MgCd2SSe2(010) slab (Imm2), thickness t = 12.6 Å; HSE06; theoretical direct band gap: 2.587 eV